DFT results

Within r²SCAN+rVV10, the etch step COF2(g) → COF (on 1 O) + F (on 1 Ge) (COF2 breaking its C-F bond) on pristine (110) facet of rutile-phase GeO2 (1.07 nm² cell) (remark: sensitive to the slab's thickness; charges from the smooth valence density) is found to have a net Bader charge on the Ge atom involved in the reaction at the transition state of 2.56 e, a net Bader charge on the O atom involved in the reaction at the transition state of -1.18 e, a net Bader charge on the C atom involved in the reaction at the transition state of 2.30 e and a net Bader charge on the F atom involved in the reaction at the transition state of -0.62 e.